According to RPBE, Si substituting for N (site 5 of 6) in ScAl5N6 [Cm] (1 in 18) has a net spin moment of the cell of 1 μB and a largest spin moment on one atom of 0.371 μB.
According to DFT-PBE, F_{S} (site 2 of 3) in ordered WS1.5Se0.5 [P-3m1] (dopant: F, 5.56%) (remark: doubtful) has a net spin moment of the cell of 0.436 μB and a largest spin moment on one atom of 0.102 μB.
According to DFT-PBE, Te substituting for Br in Cs2IBr [P4/mmm] (1 in 8) has a net spin moment of the cell of 1 μB and a largest spin moment on one atom of 0.978 μB.
At the DFT (LDA) level, As_{O} (site 3 of 6) in ordered Ta1.5Nb0.5O5 [Amm2] (site fraction 1/20) shows a net spin moment of the cell of 1 μB and a largest spin moment on one atom of 0.654 μB.
At the PBE+D3(BJ) level, neutral H_{i} in rutile MgF2 [P42/mnm] (simulation box of 24 atoms) shows a net spin moment of the cell of 1 μB and a largest spin moment on one atom of 0.579 μB.
At the PBE+D3(BJ) level, Pb_{Ga} (site 2 of 4) in ordered GaSe0.75S0.25 [P3m1] (site fraction 1/16) (remark: doubtful: the moment doesn't fit the electron count, so bands are partly filled on this k-mesh) shows a net spin moment of the cell of 0.667 μB and a largest spin moment on one atom of 0.091 μB.
According to DFT-PBEsol, Cu_{Ca} in Li3CaMnN3 [R-3] (site fraction 1/4) (remark: doubtful: the moment doesn't fit the electron count, so bands are partly filled on this k-mesh) has a net spin moment of the cell of 0.880 μB and a largest spin moment on one atom of 1.536 μB.
At the revPBE level, neutral Vac_{Br} in Sr4SiIBr3 [P-43m] (simulation box of 36 atoms) (remark: doubtful) shows a net spin moment of the cell of 0.000 μB and a largest spin moment on one atom of 0.000 μB.
According to DFT-PBE, Al substituting for Si (6-fold site) in γ-Si3N4 [Fd-3m] (1 in 12) (remark: doubtful: the moment doesn't fit the electron count, so bands are partly filled on this k-mesh) has a net spin moment of the cell of 0.505 μB and a largest spin moment on one atom of 0.062 μB.
At the DFT-PBEsol level, Al_{Ge} in a sheet of ordered Sn0.5Ge0.5S2 (dopant: Al, 25%) (remark: doubtful) shows a net spin moment of the cell of 0.000 μB and a largest spin moment on one atom of 0.000 μB.
According to DFT-PBEsol, Cd substituting for In in ScInSi2O7 [C2] (1 in 4) has a net spin moment of the cell of 1 μB and a largest spin moment on one atom of 0.143 μB.
At the PBE+D3(BJ) level, Cl substituting for Se (site 1 of 2) in Al4TeSe2S [P3m1] (1 in 8) (remark: doubtful: the moment doesn't fit the electron count, so bands are partly filled on this k-mesh) shows a net spin moment of the cell of 0.779 μB and a largest spin moment on one atom of 0.037 μB.
At the DFT (LDA) level, Pb_{Al} in MgInAlO4 [R3m] (site fraction 1/4) (remark: doubtful) shows a net spin moment of the cell of 0.001 μB and a largest spin moment on one atom of 0.000 μB.
At the PW91 level, neutral Vac_{Zn} in ordered Cd0.5Zn0.5SnO3 [R3] (simulation box of 40 atoms) shows a net spin moment of the cell of 2 μB and a largest spin moment on one atom of 0.161 μB.
At the DFT-PBEsol level, N_{O} (site 2 of 3) in ordered Ge0.25Si0.75O2 [C2/m] (dopant: N, 6.25%) shows a net spin moment of the cell of 0.999 μB and a largest spin moment on one atom of 0.539 μB.
According to PW91, Bi_{Sn} (site 1 of 2) in ordered Mg0.5Cd0.5SnO3 [R3] (site fraction 1/8) has a net spin moment of the cell of 0.926 μB and a largest spin moment on one atom of 0.144 μB.
At the optB88-vdW level, S_{Br} in ordered LiCl0.6Br0.4 [R-3m] (site fraction 1/8) (remark: doubtful: the moment doesn't fit the electron count, so bands are partly filled on this k-mesh) shows a net spin moment of the cell of 0.778 μB and a largest spin moment on one atom of 0.498 μB.
According to DFT-PBEsol, Ni_{Mn} in CaMnAsBi [I-4m2] (biaxially strained by +3% in the ordered crystal's own (001) plane, 1 out of 10) (remark: doubtful: the moment doesn't fit the electron count, so bands are partly filled on this k-mesh) has a net spin moment of the cell of 2.483 μB and a largest spin moment on one atom of 3.289 μB.
According to DFT (LDA), Ga_{Sn} (site 2 of 2) in ordered Sn0.75Ge0.25O2 [Immm] (site fraction 1/6) (remark: doubtful) has a net spin moment of the cell of 0.167 μB and a largest spin moment on one atom of 0.024 μB.
According to optB86b-vdW, Si_{B} in a sheet of BP (site fraction 1/16) (remark: doubtful) has a net spin moment of the cell of 1 μB.
According to DFT-PBE, H_{O} (3-fold site) in monoclinic ZrO2 [P21/c] (site fraction 1/16) (remark: doubtful) has a net spin moment of the cell of 0.001 μB and a largest spin moment on one atom of 0.000 μB.
According to r2SCAN+rVV10, Pb_{Al} in MnAl2O4 [I41/amd] (site fraction 1/8) (remark: doubtful) has a net spin moment of the cell of 0.111 μB and a largest spin moment on one atom of 3.961 μB.
According to DFT-PBE, neutral Vac_{Mg} (site 1 of 2) in ordered Mg0.75Zn0.25O [Cmmm] (simulation box of 32 atoms) has a net spin moment of the cell of 2 μB and a largest spin moment on one atom of 0.241 μB.
At the DFT-PBE level, neutral Vac_{O} in double perovskite Ba2NiMoO6 [Fm-3m] (simulation box of 30 atoms) shows a net spin moment of the cell of 4.001 μB and a largest spin moment on one atom of 1.409 μB.
At the DFT-PBE level, neutral Vac_{La} in LaH2F [P6/mmm] (simulation box of 32 atoms) (remark: doubtful) shows a net spin moment of the cell of 0.333 μB and a largest spin moment on one atom of 0.044 μB.
According to DFT (LDA), a neutral In vacancy in ZnCdIn4O8 [F-43m] (28-atom cell) has a net spin moment of the cell of 3 μB and a largest spin moment on one atom of 0.492 μB.
According to r2SCAN+rVV10, Te_{I} (next to 3 Pb) in PbSnI4 [R-3m] (dopant: Te, 6.25%) (remark: doubtful: the moment doesn't fit the electron count, so bands are partly filled on this k-mesh) has a net spin moment of the cell of 0.865 μB and a largest spin moment on one atom of 0.219 μB.
According to DFT-PBEsol, a neutral Cs vacancy in cubic perovskite CsCdF3 [Pm-3m] (40-atom cell) (remark: doubtful) has a net spin moment of the cell of 0.229 μB and a largest spin moment on one atom of 0.008 μB.
At the DFT (LDA) level, F_{O} (site 2 of 6) in ordered Hf0.75Zr0.25O2 [Amm2] (site fraction 1/16) shows a net spin moment of the cell of 0.964 μB and a largest spin moment on one atom of 0.230 μB.
At the revPBE level, Al substituting for Zn in CdZnSeTe [R3m] (25% Al) (remark: doubtful) shows a net spin moment of the cell of 0.004 μB and a largest spin moment on one atom of 0.000 μB.
At the DFT-PBE level, a neutral Ba vacancy in BaTiO3 [Amm2] (under -2.4% of biaxial strain in the (001) plane, 30-atom cell) (remark: doubtful: the moment doesn't fit the electron count, so bands are partly filled on this k-mesh) shows a net spin moment of the cell of 1.732 μB and a largest spin moment on one atom of 0.163 μB.
At the DFT-PBEsol level, Sb_{Te} in wurtzite MgTe (site fraction 1/18) shows a net spin moment of the cell of 0.998 μB and a largest spin moment on one atom of 0.219 μB.